Simulation summary

| Formula | System | Method | Remark | Result |
|---|---|---|---|---|
| P substituting for Si at the coincidence interface of Si-terminated CoSi2(111) with N-terminated wurtzite AlN(000-1) | substituting on the most open Si site, one solute atom per 1.10 nm², matched at 9:13 surface cells, rotated by 13.9°, AlN strained by 0.7% and 0.7% | DFT-r2SCAN | not checked against measurements; an idealized interface, with no sites tried inside the AlN | segregation energy relative to a substitutional site in bulk CoSi2 (negative = favorable segregation) -0.06 eV |
| Sn_Si substitutional defect at the coincidence-site-lattice interface of Si-terminated CoSi2(111) with β-phase Si3N4(0001) | one solute atom per 0.49 nm², matched at 4:1 surface cells, rotated by 0°, Si3N4 strained by -1.2% and -1.2% | RPBE | not checked against measurements; an idealized interface, with no sites tried inside the Si3N4; depends on the coverage, as the cell is narrow | min E_seg vs. substitutional solute in bulk CoSi2 (E_seg < 0: segregation favored) -0.14 eV |